Ga diffusion along the coincidence interface of Rh(111) with Ti-terminated TiN(111), matched at 16:13 surface cells, rotated by 13.9°, TiN strained by -0.4% and -0.4%; PBEsol (remark: the same calculation in r2SCAN missed its lab check; an idealized interface; metastable, as the host can rebuild around the defect); activation energy for migration of the Ga–vacancy pair on Rh sites along [$\bar{1}$01] 2.00 eV; activation energy for migration of the Ga–vacancy pair on Rh sites along [1$\bar{2}$1] 2.00 eV